## SnSi10C [Pm], Al substituting for Si (site 10 of 10), 1 in 40
HSE06 hybrid DFT results
theoretical HOMO-LUMO gap: 0.000 eV

## WMo3S4Te4 [No. 187], neutral vacant sulfur site (next to 3 W), supercell size: 48 atoms
DFT-LDA results
theoretical HOMO-LUMO gap: 0.000 eV

## BiTeO4 [No. 9], neutral vacant tellurium site (3-fold site), supercell size: 24 atoms
HISS+SOC results
theoretical HOMO-LUMO gap: 1.685 eV

## Cd4Sn8Zn4O15N [No. 8]
r²SCAN+rVV10 results
remark: doubtful: the moment doesn't fit the electron count, so bands are partly filled on this k-mesh
theoretical HOMO-LUMO gap: 0.000 eV

## vysotskite (PdS) [P42/m], O substituting for S, 1 in 16
r2SCAN meta-GGA results
theoretical HOMO-LUMO gap: 0.141 eV

## Zr2N2S [P-3m1], C substituting for N, 1 in 12
HSE06 hybrid DFT results
theoretical HOMO-LUMO gap: 0.000 eV

## Sn2GeSi9 [No. 1], phosphorus-on-tin substitution (next to 2 Ge and 2 Si), site fraction 1/4
vdW-DF-cx results
theoretical HOMO-LUMO gap: 0.000 eV

## Sb2AsS2 [C2/m]
optB88-vdW results
theoretical HOMO-LUMO gap: 0.166 eV

## SrTeO4 [C2/c], neutral Sr-on-Te antisite, 24-atom cell
HSE06 hybrid DFT results
theoretical HOMO-LUMO gap: 1.911 eV
total magnetic moment per cell: 4 μB

## Mn2CoAl [F-43m], Mg substituting for Al, 1 in 8
r2SCAN meta-GGA results
theoretical HOMO-LUMO gap: 0.000 eV

## Na3Ca3AlSb4 (sodium calcium aluminum antimonide) [No. 186], lutetium-on-calcium substitution, site fraction 1/12
DFT (PBEsol) results
theoretical HOMO-LUMO gap: 0.000 eV

## AgCuHgGeS4 [No. 82], chlorine-on-sulfur substitution, site fraction 1/16
r2SCAN meta-GGA results
theoretical HOMO-LUMO gap: 0.000 eV

## HgAlSCl [No. 156], gold-on-mercury substitution, site fraction 1/9
HSE06+D3(BJ) results
theoretical HOMO-LUMO gap: 0.000 eV

## γ-InSe [R3m], Au substituting for In (site 2 of 2), 1 in 14
HSE06 hybrid DFT results
theoretical HOMO-LUMO gap: 0.493 eV

## Ga3Al3As5Sb [No. 6], neutral vacant aluminum site (site 2 of 3), supercell size: 24 atoms
r²SCAN+rVV10 results
theoretical HOMO-LUMO gap: 0.000 eV

## ordered Cd0.5Hg0.5Te [No. 156]
AM05 results
theoretical HOMO-LUMO gap: 0.000 eV